DFT-HSE06 predicts that N on Si's site near the interface of pseudomorphic Si0.75Ge0.25 on Si(001) (distance into Si0.75Ge0.25 from interface 1: 7.9 Å, first coordination shell of 1 Ge and 3 Si) (remark: one site in one model; this method missed its lab check; includes rebonding) has a vertical level above valence band of Si0.75Ge0.25 (charge +1 to 0) of 0.52 eV, a relaxation energy after the vertical transition (charge +1 to 0) of 0.36 eV, a vertical level above valence band of Si0.75Ge0.25 (charge 0 to +1) of -0.12 eV, a relaxation energy after the vertical transition (charge 0 to +1) of 0.28 eV and a mass-weighted displacement ΔQ between the charge states (+1/0) of 4.7 amu^½ Å.